Calculated properties

formula  space group  case  functional  calculated Eg^dir [eV]
monoclinic SrGeN₂(001) slab  P2₁/c  film thickness 13.1 Å  PBEsol  1.579
orthorhombic ScInZnSe₃  Cmcm  -  optPBE-vdW  1.350
CsHgInCl6  P312  (11-20) surface, 6.8 Å film  HISS  5.390
rhombohedral HgZn₄S₃Te₂(112̄0) slab  R3m  film thickness 4.1 Å  HSE06  3.126
trigonal Cs₂CeCl₆(0001) slab  P3̄m1  film thickness 12.0 Å  HSE06  3.464
Mg3S2Se  Cc  -  SCAN+rVV10  3.740
monoclinic RbHS(010) slab  P2₁/m  film thickness 15.1 Å  PBEsol  2.962
ZnSiO3  Pnc2  -  GW (G₀W₀@PBEsol)  5.137